Simulation summary

Compound	Symmetry	Theory	Result
rhombohedral LuScN2	R-3m	G0W0 from r²SCAN (with r²SCAN's spin-orbit coupling added)	calculated direct QP gap (G₀W₀+SOC) 1.74 eV; calculated difference between the direct and fundamental band gaps (G0W0+SOC) 0.85 eV
La3Ac3Sb2Se6	R3	r²SCAN+rVV10	theoretical density 7.29 g/cm^3; energy relative to competing phases 18 meV/atom; cohesive energy of the solid 5.40 eV/atom